DFT results

r2SCAN+rVV10 predicts that a free-standing (001) film of 10 cation layers cut from rutile (P42/mnm) TiO2 (2×2 cell, with 2 × (O replaced by 2 Cl) on each face per 84 Å² cell) (remark: not checked against measurements) has a change from the bulk in the spacing between cation layers 1 and 2 (counted from the surface, mean of both faces) of -19.9 %, a change from the bulk in the spacing between cation layers 2 and 3 (counted from the surface, mean of both faces) of 17.4 %, a change from the bulk in the spacing between cation layers 3 and 4 (counted from the surface, mean of both faces) of -13.2 %, a change from the bulk in the spacing between cation layers 4 and 5 (counted from the surface, mean of both faces) of 12.6 % and a change from the bulk in the spacing between cation layers 5 and 6 (counted from the surface, mean of both faces) of -11.5 %.